We ran GGA-PBEsol on the (010) surface of TiIr (Cmcm) (12.2 Å film) and found that its surface energy is 2.65 J/m².
We ran GGA-PBEsol on the (100) surface of RuFeSi (Cmcm) (3.8 Å film) and found that its surface energy is 2.52 J/m².
We ran HSE on a (11-20) slab of HfTaB₄ (P6/mmm) (6.2 Å thin film) (remark: doubtful: it includes the strain energy of another functional's geometry) and found that its surface energy is 3.14 J/m².
When a (100) slab of WCoNi₂ (I4/mmm) (7.0 Å thin film) is calculated with EAM (force field), the surface energy is 2.12 J/m².
When a (101) slab of Rb₂NiBr₄Cl₂ (I4/mmm) (17.3 Å thin film) is calculated with MACE-MPA-0 (machine-learned potential), the surface energy is 0.08 J/m².
We ran r²SCAN on a (110) slab of IrGaGe₂ (Cmcm) (7.1 Å thin film) and found that its surface energy is 1.25 J/m².
We ran PBEsol+SOC on a (100) slab of HfCrN (P4/nmm) (4.6 Å thin film) (remark: doubtful) and found that its surface energy is 3.21 J/m².
When the (11-20) surface of Li2Nb2Se3S (P3m1) (5.2 Å film) is calculated with r²SCAN, the surface energy is 1.07 J/m².
When a (11-20) slab of Ir₂PdNi (R-3m) (5.4 Å thin film) is calculated with GGA-PBEsol, the surface energy is 2.80 J/m².
When a (001) slab of HfTaSi (I4/mmm) (7.2 Å thin film) is calculated with r²SCAN, the surface energy is 1.99 J/m².
When a (001) slab of Y₄CuIn (P2₁/m) (8.4 Å thin film) is calculated with PET-MAD-S 1.6 (machine-learned potential), the surface energy is 1.14 J/m².
We ran PET-OMat-S (machine-learned potential) on a (100) slab of TiPdNiAu (I-4m2) (9.6 Å thin film) and found that its surface energy is 1.82 J/m².
When a (101) slab of Rb₂TeCl₂Br₄ (I4/m) (6.1 Å thin film) is calculated with HSE, the surface energy is 0.04 J/m².
We ran GGA-PBEsol on a (100) slab of SrScPd₂Al (I-4m2) (4.3 Å thin film) and found that its surface energy is 1.09 J/m².
We ran vdW-DF-cx+SOC on the (100) surface of FeCo8 (I4/mmm) (3.7 Å film) (remark: doubtful: it includes the strain energy of another functional's geometry) and found that its surface energy is 3.08 J/m².
When the (001) surface of B20 PtAl (P213) (4.9 Å film) is calculated with SevenNet-0 (machine-learned potential), the surface energy is 1.17 J/m².